First-principles data

| compound | symmetry | case | theory | remark | result |
|---|---|---|---|---|---|
| Y2RhSn(010) | P2_1/m | 3.9-Å-thick slab | HSE06 | - | density of states within about 0.2 eV of the Fermi level 0.717 states/eV per atom |
| Ba3Au4Cu2 | C2/m | (110) surface, 8.5 Å film | HSE06 | - | work function 2.66 eV |
| Ga6PAs4Sb | Cm | - | HSE06 | - | calculated widest gap near the Fermi level 0.865 eV; calculated gap between filled and empty levels 0.865 eV |
| YTi2Co3 | P4/mmm | - | r2SCAN+rVV10 | - | energy of formation -0.20 eV per atom |
| MnV2S6 | C2/m | sheet, 1 layer | rVV10 | doubtful | energy of formation -0.79 eV per atom |
| CaS2O6 | R3 | - | rVV10 | doubtful: two programs disagree under rVV10 | mean electron mass 1.25 electron masses |
| V3PtN | Pm-3m | H_N center, 1-in-7 replacement | r2SCAN+SOC | - | density of states within about 0.4 eV of the Fermi level 0.875 states/eV per atom |
| In3AlP2Sb2 | Cmm2 | - | LDA | doubtful: it includes the strain energy of another functional's geometry | energy of formation -0.15 eV per atom |